First-principles data

At the HSE06-D3(BJ)//r2SCAN+rVV10 level, the etch step (*Si)SiBr3 + Br(g) → *Si• + SiBr4(g) (Br• breaking the last Si-Si back bond; once the site has reacted with 2 HBr) on dimer-reconstructed Si(100)-(2×1) surface with each dimer atom capped by one H (1.18 nm² cell) (remark: not checked against measurements; the path was followed in a higher electronic state) shows a reaction energy of the product desorption step of 0.64 eV.